DFT results

Q: What does hybrid DFT (HSE06) give for N at the O position complexed with Al at the La position in A-type La2O3 (charge 0, spin 1/2, on the O site with 6 La at a mean 2.73 Å, about Cs symmetry, nucleus: O with 4 La at 2.34 to 2.41 Å, 3.0 Å from the atom with the most spin, mean of 2 alike) (remark: this charge is never the stable one)?
A: The ¹⁷O isotropic hyperfine coupling constant is -0.24 MHz, the electron–nuclear dipolar coupling constant T for ¹⁷O (A∥ = A_iso + 2T) is -0.95 MHz, the electric quadrupole interaction constant eQV_zz/h of O-17 is 0.30 MHz, the EFG asymmetry (V_xx − V_yy)/V_zz is 0.56, the N↑ − N↓ in the atom's Voronoi cell is 0.004 electrons and the PAW-sphere p spin population of the atom is 0.003 electrons.

Task: estimate the hybrid DFT (HSE06) result for an O vacancy defect complexed with La at the Al position in sapphire (Al2O3) (charge +1, spin 1/2, about C1 symmetry, nucleus: O with 4 Al at 1.92 to 2.00 Å, 4.25 Å from the atom with the most spin).
Answer: ¹⁷O isotropic hyperfine coupling constant -17.8 MHz, electron–nuclear dipolar coupling constant T for ¹⁷O (A∥ = A_iso + 2T) -2.86 MHz, electric quadrupole interaction constant eQV_zz/h of O-17 2.94 MHz, EFG asymmetry (V_xx − V_yy)/V_zz 0.27, N↑ − N↓ in the atom's Voronoi cell 0.023 electrons and N_s↑ − N_s↓ in the atom's PAW sphere 0.002 electrons

Q: What does DD-PBE0 on HSE06 geometries give for Al on Y's site in cubic Y2O3 (Ia-3) (charge +1, spin 1/2, on the Y site with 6 O at a mean 2.28 Å, about C1 symmetry, nucleus: O with 1 Al at 1.87 Å and 3 Y at 2.39 to 2.57 Å, 2.77 Å from the atom with the most spin)?
A: The ¹⁷O isotropic hyperfine coupling constant is -9.91 MHz, the electron–nuclear dipolar coupling constant T for ¹⁷O (A∥ = A_iso + 2T) is -13.4 MHz, the electric quadrupole interaction constant eQV_zz/h of O-17 is -2.43 MHz and the N↑ − N↓ in the atom's Voronoi cell is 0.077 electrons.

Q: What does hybrid DFT (HSE06) give for Fe at the Hf position in ZrHfO4 (Pc, no. 7) (polar orthorhombic phase, Hf and Zr in alternate (001) planes, charge +1, spin 5/2, about C1 symmetry, nucleus: O with 2 Hf at 2.02 to 2.21 Å and 1 Zr at 2.16 Å, 4.0 Å from the atom with the most spin) (remark: a lower, rearranged state exists)?
A: The ¹⁷O isotropic hyperfine coupling constant is -2.87 MHz, the electron–nuclear dipolar coupling constant T for ¹⁷O (A∥ = A_iso + 2T) is -2.63 MHz, the electric quadrupole interaction constant eQV_zz/h of O-17 is 1.88 MHz, the EFG asymmetry (V_xx − V_yy)/V_zz is 0.65, the N↑ − N↓ in the atom's Voronoi cell is 0.071 electrons and the N_s↑ − N_s↓ in the atom's PAW sphere is 0.002 electrons.

Q: What does PBEsol on HSE06 geometries give for a K interstitial complexed with C at the Si position in alpha-quartz SiO2 (charge 0, spin 1/2, about C1 symmetry, nucleus: O with 1 C at 1.38 Å, 1 Si at 1.64 Å and 1 K at 2.80 Å, 1.38 Å from the atom with the most spin)?
A: The ¹⁷O isotropic hyperfine coupling constant is -7.76 MHz, the electron–nuclear dipolar coupling constant T for ¹⁷O (A∥ = A_iso + 2T) is -16.4 MHz, the electric quadrupole interaction constant eQV_zz/h of O-17 is -8.73 MHz and the N↑ − N↓ in the atom's Voronoi cell is 0.092 electrons.

Q: What does DD-PBE0 on HSE06 geometries give for W on Hf's site next to a vacancy of Hf in monoclinic HfO2 (P21/c) (charge -3, spin 1/2, about C1 symmetry, nucleus: O with 1 W at 1.81 Å and 1 Hf at 2.06 Å, 1.81 Å from the atom with the most spin)?
A: The ¹⁷O isotropic hyperfine coupling constant is 2.44 MHz, the electron–nuclear dipolar coupling constant T for ¹⁷O (A∥ = A_iso + 2T) is 2.67 MHz, the electric quadrupole interaction constant eQV_zz/h of O-17 is 2.69 MHz and the N↑ − N↓ in the atom's Voronoi cell is 0.002 electrons.

Q: What does hybrid DFT (HSE06) give for a Zn vacancy defect complexed with S at the O position in ZnO (charge -1, spin 1/2, about Cs symmetry, nucleus: O with 3 Zn at 1.90 Å, 2.99 Å from the atom with the most spin) (remark: this charge is never the stable one)?
A: The ¹⁷O isotropic hyperfine coupling constant is -20.5 MHz, the electron–nuclear dipolar coupling constant T for ¹⁷O (A∥ = A_iso + 2T) is -16.4 MHz, the electric quadrupole interaction constant eQV_zz/h of O-17 is 2.70 MHz, the EFG asymmetry (V_xx − V_yy)/V_zz is 0.21, the N↑ − N↓ in the atom's Voronoi cell is 0.099 electrons and the N_s↑ − N_s↓ in the atom's PAW sphere is 0.003 electrons.

Q: What does r2SCAN on HSE06 geometries give for N on O's site next to Na on Mg's site in MgO (Fm-3m) (charge +3, spin 1/2, about C1 symmetry, nucleus: O with 5 Mg at 2.02 to 2.14 Å and 1 Na at 2.27 Å, 2.47 Å from the atom with the most spin) (remark: in a test radical the isotropic part was over 25% off the all-electron value)?
A: The ¹⁷O isotropic hyperfine coupling constant is -18.0 MHz and the electron–nuclear dipolar coupling constant T for ¹⁷O (A∥ = A_iso + 2T) is -14.5 MHz.

Q: What does DD-PBE0 on HSE06 geometries give for Y at the Zr position complexed with Ta at the Zr position in baddeleyite (ZrO2) (charge +1, spin 1/2, about C1 symmetry, nucleus: O with 3 Zr at 2.03 to 2.18 Å, 2.77 Å from the atom with the most spin)?
A: The ¹⁷O isotropic hyperfine coupling constant is -9.22 MHz, the electron–nuclear dipolar coupling constant T for ¹⁷O (A∥ = A_iso + 2T) is -10.5 MHz, the electric quadrupole interaction constant eQV_zz/h of O-17 is -1.37 MHz and the N↑ − N↓ in the atom's Voronoi cell is 0.061 electrons.

Task: estimate the PBEsol on HSE06 geometries result for an O interstitial complexed with Ti at the Ga position in beta-Ga2O3 (C2/m, no. 12) (charge 0, spin 1/2, on the Ga site with 6 O at a mean 2.00 Å, about C1 symmetry, nucleus: O with 1 Ti at 1.93 Å, 1 O at 1.97 Å and 1 Ga at 2.01 Å, part of the defect and with the most spin) (remark: this charge is never the stable one).
Answer: ¹⁷O isotropic hyperfine coupling constant -20.5 MHz, electron–nuclear dipolar coupling constant T for ¹⁷O (A∥ = A_iso + 2T) -85.9 MHz, electric quadrupole interaction constant eQV_zz/h of O-17 -5.76 MHz and N↑ − N↓ in the atom's Voronoi cell 0.521 electrons

Q: What does DD-PBE0 on HSE06 geometries give for an O vacancy defect complexed with Al at the Ge position in tetragonal GeO2 (charge 0, spin 1/2, about C2v symmetry, nucleus: O with 3 Ge at 1.88 to 1.90 Å, 1.9 Å from the atom with the most spin, mean of 4 alike) (remark: this charge is never the stable one)?
A: The ¹⁷O isotropic hyperfine coupling constant is -48.5 MHz, the electron–nuclear dipolar coupling constant T for ¹⁷O (A∥ = A_iso + 2T) is -4.96 MHz, the electric quadrupole interaction constant eQV_zz/h of O-17 is 8.01 MHz and the N↑ − N↓ in the atom's Voronoi cell is 0.039 electrons.

Task: estimate the DD-PBE0 on HSE06 geometries result for Zn at the In position complexed with N at the O position in c-In2O3 (charge +2, spin 1, on the In site with 6 O at a mean 2.19 Å, about C1 symmetry, nucleus: O with 4 In at 2.15 to 2.24 Å, 2.98 Å from the atom with the most spin).
Answer: ¹⁷O isotropic hyperfine coupling constant -3.73 MHz, electron–nuclear dipolar coupling constant T for ¹⁷O (A∥ = A_iso + 2T) -1.74 MHz, electric quadrupole interaction constant eQV_zz/h of O-17 -1.21 MHz and N↑ − N↓ in the atom's Voronoi cell 0.024 electrons